Simulation summary

## BaCaSn (space group Pnma)
r2SCAN+rVV10 results
E<sub>form</sub>: -0.8 eV per atom

## Nb2Rh (space group P42/mnm)
r2SCAN, at 300 K with vibrations results
r2SCAN volume at 300 K including vibrational effects: 16.69 A^3/atom

## Zr<sub>5</sub>BSb<sub>3</sub> (space group P6<sub>3</sub>/mcm, no. 193)
DFT (r2SCAN) results
density ρ: 7.64 g cm⁻³
formation energy with respect to competing phases: -13 meV/atom
cohesive energy E<sub>c</sub>: 5.59 eV per atom
total DOS at the Fermi energy: 0.31 per eV per atom

## PmCu3 (space group P63/mmc)
linear response in r2SCAN results
electron-phonon mass enhancement parameter λ: 0.64